Task: estimate the LDA result for Hf3AlB8 in P6/mmm.
Answer: net magnetic moment 0.0 μB per atom